KBaSb [F-43m, No. 216] by LDA (remark: doubtful: it includes the strain energy of another functional's geometry) => ΔH<sub>f</sub> -0.78 eV per atom